When CaCu [P21/m] (r2SCAN structure, axes b < a < c) is calculated with r2SCAN, the product ρλ of resistivity and mean free path (constant mean free path, from the conductivity's mean over directions) is 18.7 ×10⁻¹⁶ Ω m².

When the reaction CH4(a) → CH3(a) + H(a) on PtSi(011), Si termination, b < a < c axis convention is calculated with optB88-vdW//rev-vdW-DF2 (remark: not checked against measurements), the reaction energy (each species adsorbed separately) is -1.03 eV.

We ran r2SCAN on a Ga atom (bonded to 4 O; 2.87 Å from the defect) at an O vacancy holding two H (charge 0; as two H on metals; the missing O was bonded to 1 Ga and 3 Zn; nearest metals Ga at 1.9 Å, Zn at 2.0 Å, Zn at 2.0 Å, Zn at 2.3 Å and Ga at 3.4 Å) in amorphous 1:3:6 indium-gallium-zinc oxide (remark: not checked against measurements; a learned potential made the glass; with the core hole its sign may differ) and found that its initial-state Ga 1s binding-energy shift (relative to its element's mean in the defect-free film) is 0.41 eV and its initial-state Ga 1s binding-energy shift (relative to the same atom without the defect) is 0.03 eV.

We ran RPBE on r2SCAN+rVV10 geometries on Ag adatom on a free-standing 1H-WS2 monolayer containing a single top-layer S vacancy (remark: the same calculation in r2SCAN+rVV10 missed its lab check) and found that its binding energy (at its deepest site, against the free atom, positive if bound) is 1.17 eV, its energy relative to the free atom (at the transition state for passing through) is 5.89 eV, its energy relative to an adatom on the pristine sheet (at its deepest site) is -1.13 eV and its energy relative to an adatom on the pristine sheet (at the transition state for passing through) is 5.92 eV.

We ran r2SCAN on chromium at a substitutional copper site at the extrinsic stacking fault on the (111) plane in Cu [Fm-3m, cubic] (remark: not checked against measurements) and found that its segregation energy (on the site nearest the fault plane, negative if bound) is -0.011 eV.

When the 8-cation-layer unsupported (100) slab of anatase TiO2 (space group I41/amd) (+2% equibiaxial strain, adsorbate-free) is calculated with LDA on r2SCAN+rVV10 geometries (remark: not checked against measurements; these methods wrongly put other TiO2 phases below rutile), the energy relative to the bulk rutile (P42/mnm) phase without strain is 283.0 meV per cation and the energy of the equally strained crystal that it was cut from relative to the bulk rutile (P42/mnm) phase without strain is 8 meV per cation.

When the etch step (*O)3Si(CH3) + HCl(g) → (*O)3SiCl + CH4(g) (HCl replacing CH3) on amorphous SiO2 with 4.1 Si-CH3 per nm² (at the Si that starts bonded to O at 1.62, O at 1.64, O at 1.67 and C at 1.85 Å, whose 1.85 Å bond breaks, 1.45 nm² cell) is calculated with HSE06-D3(BJ)//r2SCAN+rVV10 with a CCSD(T) cluster correction (remark: not checked against measurements; one patch of a glass that a learned potential made; one site of one small amorphous model), the adsorption energy before reaction (negative if bound) is -0.29 eV.

We ran ωB97X-D3(BJ) on the gas-phase reaction NH3 + cyclo[OSiH2OSiH2OSiH2OSiH2] → NH2SiH2OSiH2OSiH2OSiH2OH (second reactant: a molecular model of a siloxane ring of four Si; surface modeled: silica) and found that its H-N distance (broken bond, in the product) is 4.11 Å, its H-N Mayer bond order (broken bond, in the product) is 0.00, its H-O distance (new bond in the product) is 0.97 Å, its H-O Mayer bond order (new bond in the product) is 0.91, its Si-N distance (new bond in the product) is 1.70 Å and its Si-N Mayer bond order (new bond in the product) is 1.23.